Computed values

formula  system  method  remark  energy of the proposed path's top above the adsorbed reactant [eV]  energy of the proposed path's top relative to the gas-phase reactant [eV]
surface reaction MoO2Br2_ad → MoO2Br_ad + Br_ad on Si-terminated Mo3Si(110) in the presence of 7.4 coadsorbed Cl per nm²  1.35 nm² cell  r2SCAN+rVV10//rev-vdW-DF2  the same calculation in rev-vdW-DF2 missed its lab check on clean surfaces' barriers; the layer rearranges into a higher form than its reference, and a lower one may exist; the barrier may be far too high, as the top wasn't joined to the reactant; no saddle, as the path falls straight to the products  0.65  -0.84
Co(CO)4* → Co(CO)3* + CO* on Si-terminated CoSi2(111) with 3.6 CO nm⁻² preadsorbed  1.12 nm² cell  optB88-vdW//rev-vdW-DF2  the same calculation in rev-vdW-DF2 missed its lab check on clean surfaces' barriers; the barrier may be far too high, as the top wasn't joined to the reactant; no saddle, as the path falls straight to the products  0.38  -1.33